{"compound": "Mg₂PtSn", "space_group": "P4/mmm", "method": "DFT-LDA", "lowest Γ-point phonon frequency excluding acoustic modes (imaginary reported as negative) [cm⁻¹]": 56.02}
{"compound": "Ag₃AsS₄", "space_group": "Pmn2₁", "system": "substitutional Ga impurity at the As site, substitution level 1/4", "method": "PBEsol+D3(BJ)", "calculated largest eigenvalue gap in the neighborhood of the Fermi level [eV]": 0.941, "calculated E_LUMO − E_HOMO [eV]": 0.000}
{"compound": "YAu₂In", "system": "(110) slab, ~7 Å thick, outermost Au replaced by Hg", "method": "r2SCAN meta-GGA", "vacuum work function [eV]": 4.26}
{"compound": "TaNbMoP₃", "space_group": "Cm", "system": "neutral Mo-on-Ta antisite defect, calculated in a cell of 36 atoms", "method": "r2SCAN+SOC", "DOS within ~0.4 eV of EF [states/eV per atom]": 0.396}
{"compound": "CaPt₆B₂", "space_group": "P3̄1m", "system": "neutral C at an interstitial site, 27-atom supercell, referenced to the pure elements", "method": "HSE06 hybrid DFT", "remark": "doubtful: it includes the strain energy of another functional's geometry", "energy of formation [eV]": 2.23}
{"compound": "Y7Ga3N2", "space_group": "P2/m", "system": "Si substituting for Ga (12-fold site), 1 in 6", "method": "HSE06 hybrid DFT", "energy of substitution [eV]": 0.28}
{"compound": "Zr5Ge3", "space_group": "P63/mcm", "system": "Ta substituting for Zr (15-fold site), 10% Ta", "method": "DFT (PBEsol)", "DOS within ~0.4 eV of EF [states/eV per atom]": 0.593}
{"compound": "KHS", "space_group": "Pmc21", "method": "TASK", "median photon energy of the optical transitions [eV]": 11.26}
{"compound": "AgInGa2", "space_group": "P4/mmm", "method": "DFT (PBEsol)", "DOS within ~0.4 eV of EF [states/eV per atom]": 0.358}
{"compound": "ScTeI", "space_group": "Pmmn", "method": "DFT-LDA", "remark": "doubtful", "average electron effective mass [m_e]": 0.79}
{"compound": "CoCl₃", "system": "neutral vacancy on the Co sublattice in a sheet, 32-atom supercell, Cl-rich conditions", "method": "r2SCAN+rVV10", "remark": "doubtful: the cell isn't fully relaxed", "energy of formation [eV]": 2.35}
{"compound": "CrFe2Ni5", "space_group": "I4/mmm", "method": "r2SCAN meta-GGA", "remark": "doubtful: it relaxed to a cell whose proportions differ from the given one's by over 8%", "formation energy per atom [eV per atom]": 0.03}
{"compound": "HfTaGe", "space_group": "I4/mmm", "method": "r2SCAN meta-GGA", "a [Å]": 3.855, "lattice constant c [Å]": 14.71}
{"compound": "Cu2PdGeSe4", "space_group": "I-42m", "method": "r2SCAN meta-GGA", "a [Å]": 5.715, "lattice constant c [Å]": 10.63}
{"compound": "InGaAl₂O₆(100) surface", "space_group": "C2/c", "system": "8.0-Å-thick slab", "method": "HSE06 hybrid DFT", "specific surface energy [J m-2]": 0.34}
{"compound": "monoclinic LaVO₄", "system": "substitutional As impurity at the O site (site 1 of 4), substitution level 1/16", "method": "PBEsol+DMFT", "highest long-lived on-site d-electron moment in the paramagnetic (PM) phase [Bohr magnetons]": 0.189, "largest instantaneous d-shell moment m_inst [Bohr magnetons]": 1.536}
{"compound": "ordered Zr₀.₄Ti₀.₆C", "space_group": "R3̄m", "system": "neutral O at an interstitial site, 40-atom supercell, referenced to the pure elements", "method": "HSE06 hybrid DFT", "remark": "doubtful: it includes the strain energy of another functional's geometry", "energy of formation [eV]": 1.08}
{"compound": "LaPt4Au8", "space_group": "I4/mmm", "system": "Ag substituting for Pt, 25% Ag", "method": "r2SCAN+SOC", "DOS within ~0.4 eV of EF [states/eV per atom]": 0.332}
{"compound": "MnAl", "space_group": "Pm3̄m", "system": "substitutional Mg impurity at the Mn site, substitution level 1/16", "method": "PET-OMat-S (machine-learned potential)", "energy of substitution [eV]": 1.45}
{"compound": "NbSn(001) surface", "space_group": "Cmcm", "system": "4.4-Å-thick slab", "method": "DFT (PBEsol)", "specific surface energy [J m-2]": 1.74}
{"compound": "Ta2WMo2", "space_group": "Fmm2", "system": "(010) surface, 4.6 Å film", "method": "optB88-vdW", "DOS within ~0.2 eV of EF [states/eV per atom]": 1.222}
{"compound": "LaIn", "system": "(110) film, about 14 Å thick, with Ga for the outermost In", "method": "DFT (PBEsol)", "DOS within ~0.2 eV of EF [states/eV per atom]": 0.890}
{"compound": "Mg₂Zn₃STe₄(112̄0) surface", "space_group": "R3m", "system": "6.4-Å-thick slab", "method": "MS0", "conduction band minimum below the vacuum level [eV]": 3.28}
{"compound": "Ga₇AlN₅As₃", "space_group": "P1", "system": "substitutional C impurity at the N site (site 3 of 5), substitution level 1/10", "method": "WC", "DOS within ~0.4 eV of EF [states/eV per atom]": 0.077}